Calculated properties

At the r2SCAN meta-GGA level, one oxygen atom introduced into the amorphous W50Si20N30 structure (individual cell, highest-lying saddle on the easiest path for long-range transport, local environment: W at 1.90, 2.00, 2.08 Å) (remark: a learned potential made the glass) shows an imaginary vibrational frequency of O in the fixed host (lowest of three modes) of 128 cm⁻¹, a vibrational frequency of O in the fixed host (middle of three modes) of 562 cm⁻¹ and a vibrational frequency of O in the fixed host (highest of three modes) of 783 cm⁻¹.